First-principles data

r2SCAN+rVV10 gives TaVSe3 (space group C2/m) a CB effective mass m_n* within the layers of 1.8 m0, an electron density-of-states effective mass of 1.2 m0, a 300 K effective density of conduction-band states N_C of 3.5e+19 cm^-3, a splitting between the lowest CB and the next like-spin CB of 0.50 eV, an effective mass (holes) of 2.5 m0 and an in-plane hole mass of 1.8 m0. r2SCAN+rVV10 gives BiInBr6 (space group C2) a CB effective mass m_n* within the layers of 1.2 m0, an electron density-of-states effective mass of 2.1 m0, a 300 K effective density of conduction-band states N_C of 7.9e+19 cm^-3, a CB1–CB2 separation of 0.63 eV, an effective mass (holes) of 1.9 m0 and an in-plane hole mass of 1.9 m0. r2SCAN+rVV10 gives Sb2Se3 (space group C2/m) a CB effective mass m_n* within the layers of 0.16 m0, an electron density-of-states effective mass of 0.38 m0, a 300 K effective density of conduction-band states N_C of 5.8e+18 cm^-3, a CB1–CB2 separation of 0.52 eV, an effective mass (holes) of 0.44 m0 and an in-plane hole mass of 0.40 m0. r2SCAN+rVV10 gives SrCaI2Br2 (space group C2/m) a CB effective mass m_n* within the layers of 0.60 m0, an electron density-of-states effective mass of 1.3 m0, a 300 K effective density of conduction-band states N_C of 3.6e+19 cm^-3, a CB1–CB2 separation of 0.14 eV, an effective mass (holes) of 0.89 m0 and an in-plane hole mass of 1.5 m0. r2SCAN+rVV10 gives GeSbSe (space group C2/m) a CB effective mass m_n* within the layers of 0.37 m0, an electron density-of-states effective mass of 0.92 m0, a 300 K effective density of conduction-band states N_C of 2.2e+19 cm^-3, a CB1–CB2 separation of 1.05 eV, an effective mass (holes) of 0.26 m0 and an in-plane hole mass of 0.18 m0. r2SCAN+U+rVV10 predicts that ordered TiBr0.5Cl1.5 (space group Pmn21) has a CB effective mass m_n* within the layers of 4.1 m0, an electron density-of-states effective mass of 4.5 m0, a 300 K effective density of conduction-band states N_C of 2.4e+20 cm^-3, a splitting between the lowest CB and the next like-spin CB of 0.00 eV, an energy offset to the CBM of the other spin channel of 0.01 eV and an effective mass (holes) of 9.7 m0. r2SCAN+rVV10 gives Ti3Sn5S12 (space group Pm) a CB effective mass m_n* within the layers of 0.91 m0, an electron density-of-states effective mass of 2.3 m0, a 300 K effective density of conduction-band states N_C of 9e+19 cm^-3, a CB1–CB2 separation of 0.01 eV, an effective mass (holes) of 0.77 m0 and an in-plane hole mass of 1.1 m0. r2SCAN+rVV10 gives C24H16Cd2N18 (space group P-1) a CB effective mass m_n* within the layers of 3.9 m0, an electron density-of-states effective mass of 6.5 m0, a 300 K effective density of conduction-band states N_C of 4.1e+20 cm^-3, a CB1–CB2 separation of 0.07 eV, an effective mass (holes) of 29 m0 and an in-plane hole mass of 32 m0. r2SCAN+U+rVV10 predicts that MgV6O5F19 (space group P1) has a CB effective mass m_n* within the layers of 20 m0, an electron density-of-states effective mass of 16 m0, a 300 K effective density of conduction-band states N_C of 1.7e+21 cm^-3, a splitting between the lowest CB and the next like-spin CB of 0.02 eV, a valence band DOS mass of 17 m0 and a N_V (300 K) of 1.8e+21 cm^-3. r2SCAN+rVV10 predicts that BaPaBr6 (space group C2/m) has a CB effective mass m_n* within the layers of 6.4 m0, an electron density-of-states effective mass of 5.7 m0, a 300 K effective density of conduction-band states N_C of 3.4e+20 cm^-3, a splitting between the lowest CB and the next like-spin CB of 0.00 eV, an energy offset to the CBM of the other spin channel of 0.46 eV and a valence band DOS mass of 21 m0. r2SCAN+rVV10 predicts that Tl2IrI2Br4 (space group C2/m) has a CB effective mass m_n* within the layers of 1.7 m0, an electron density-of-states effective mass of 2.2 m0, a 300 K effective density of conduction-band states N_C of 8e+19 cm^-3, a splitting between the lowest CB and the next like-spin CB of 0.01 eV, an effective mass (holes) of 1.4 m0 and an in-plane hole mass of 1.3 m0. r2SCAN+rVV10 predicts that C6H5AgN2O2S (space group P212121) has a CB effective mass m_n* within the layers of 5.5 m0, an electron density-of-states effective mass of 7.3 m0, a 300 K effective density of conduction-band states N_C of 5e+20 cm^-3, a CB1–CB2 separation of 0.00 eV, an effective mass (holes) of 19 m0 and an in-plane hole mass of 17 m0.